DFT results

At the DFT (PBEsol) level, a magnesium atom occupying a lithium lattice site (Mg_Li) in lithium aluminide (LiAl) [I4_1/amd] (under -0.75% of biaxial strain in the (001) plane, 1 in 16) shows a substitution energy of 0.82 eV.
According to DFT-LDA, a silicon atom occupying an antimony lattice site (Si_Sb) in half-Heusler magnesium silver antimonide (1 in 8) (remark: doubtful) has a substitution energy of 0.65 eV.
At the SevenNet-0+D3(BJ) (machine-learned potential) level, a germanium atom occupying an antimony lattice site (Ge_Sb) in ordered GaAs0.5Sb0.5 [P3m1] (1 in 9) shows a substitution energy of 0.16 eV.
At the DFT (PBEsol) level, a sulfur atom occupying a selenium lattice site (S_Se) (site 2 of 5) in ordered MoSe1.25Te0.75 [P3m1] (1 in 15) (remark: doubtful: it includes the strain energy of another functional's geometry) shows a substitution energy of -0.56 eV.
At the PET-MAD-S 1.6 (machine-learned potential) level, a tin atom occupying a gallium lattice site (Sn_Ga) in Al2Ga2O8Si [C2/m] (1 in 4) shows a substitution energy of 3.52 eV.
At the DFT (PBE) level, a phosphorus atom occupying an arsenic lattice site (P_As) (site 2 of 2) in As2Fe2LiNa [P4mm] (1 in 8) shows a substitution energy of -0.66 eV.
At the DFT (PBEsol) level, a niobium atom occupying a zirconium lattice site (Nb_Zr) in O6Sr2TiZr [I4/m] (1 in 4) shows a substitution energy of 1.99 eV.
According to PET-OMat-S (machine-learned potential), a cobalt atom occupying an iridium lattice site (Co_Ir) in C15 Ir2Y (1 in 16) has a substitution energy of 0.77 eV.
According to DFT-LDA, a carbon atom occupying a nitrogen lattice site (C_N) in cubic spinel germanium nitride (1 in 16) (remark: doubtful: it includes the strain energy of another functional's geometry) has a substitution energy of 3.74 eV.
According to r²SCAN+rVV10, a cobalt atom occupying an aluminum lattice site (Co_Al) in Al3GaMg2O8 [R-3m] (1 in 6) has a substitution energy of 4.96 eV.
According to DFT (PBEsol), a phosphorus atom occupying a boron lattice site (P_B) in dinickel boride (Ni2B) [I4/mcm] (1 in 8) has a substitution energy of -0.15 eV.
According to rSCAN, a cadmium atom occupying a gallium lattice site (Cd_Ga) in BGaP2 [P-4m2] (1 in 8) (remark: doubtful: it includes the strain energy of another functional's geometry) has a substitution energy of 1.74 eV.